Computed values

Ti4IrRh in P4/mmm; LDA; density of states within about 0.2 eV of the Fermi energy: 0.445 states/eV per atom
RhCu5 in R32; r²SCAN; density of states within about 0.2 eV of the Fermi energy: 0.429 states/eV per atom
V2GaC in R-3m, (11-20) surface, 5.8 Å film; r²SCAN; density of states within about 0.2 eV of the Fermi energy: 0.590 states/eV per atom
CoPd3Ni4 (100) surface in I4/mmm, 3.7 Å film; PBEsol+SOC; density of states within about 0.2 eV of the Fermi energy: 1.609 states/eV per atom; highest spin magnetic moment among all atomic sites: 2.020 Bohr magnetons; maximum absolute local orbital moment: 0.073 Bohr magnetons
Mn3Pt2Ni5 in Pmmm; LDA; density of states within about 0.2 eV of the Fermi energy: 1.235 states/eV per atom; spin polarization around the Fermi energy: 5.98 %; highest spin magnetic moment among all atomic sites: 3.498 Bohr magnetons
Zr2PtGa2 (100) surface in P4/mbm, 16.2 Å film; HISS; density of states within about 0.2 eV of the Fermi energy: 0.354 states/eV per atom
YGe3 (100) surface in Cmcm, 4.0 Å film; r²SCAN (remark: doubtful); density of states within about 0.2 eV of the Fermi energy: 0.501 states/eV per atom
HfZr2MoC4 (11-20) surface in R3m, 8.1 Å film; BLYP; density of states within about 0.2 eV of the Fermi energy: 0.328 states/eV per atom
MgIrZn (110) surface in I4mm, 4.4 Å film; HSE06; density of states within about 0.2 eV of the Fermi energy: 0.502 states/eV per atom
Ca5Ga in P4/mmm; r²SCAN+D4; density of states within about 0.2 eV of the Fermi energy: 0.854 states/eV per atom
Sc2HfPd3Ge3 in Amm2, (010) surface, 17.4 Å film; vdW-DF3-opt2; density of states within about 0.2 eV of the Fermi energy: 0.613 states/eV per atom
ZrFeSb in P63mc; LDA; density of states within about 0.2 eV of the Fermi energy: 0.782 states/eV per atom; spin polarization around the Fermi energy: -79.09 %; highest spin magnetic moment among all atomic sites: 1.012 Bohr magnetons
CaZn (101) surface in Pm-3m, 10.2 Å film; r²SCAN; density of states within about 0.2 eV of the Fermi energy: 0.769 states/eV per atom
Zr5In3 in Fmmm; PBEsol; density of states within about 0.2 eV of the Fermi energy: 1.040 states/eV per atom; Hill-averaged shear modulus GH: 29.16 GPa; polycrystalline Young's modulus (Hill): 79.89 GPa; Voigt-Reuss-Hill Poisson ratio ν_VRH: 0.370; longitudinal wave velocity of the polycrystalline aggregate: 4.279 km s⁻¹; vt (polycrystal): 1.945 km s⁻¹
SrCaAg in I4mm, (100) surface, 9.5 Å film; PBEsol; density of states within about 0.2 eV of the Fermi energy: 0.821 states/eV per atom
Sr2FeO3 (001) surface in Immm, 12.4 Å film; r²SCAN+rVV10; density of states within about 0.2 eV of the Fermi energy: 0.199 states/eV per atom; spin polarization around the Fermi energy: 16.25 %; highest spin magnetic moment among all atomic sites: 3.353 Bohr magnetons